Computed values

r2SCAN meta-GGA run on ScIr2Zn (space group P4/mmm) finished: resistivity × MFP, worst axis = 12.5 ×10⁻¹⁶ Ω m²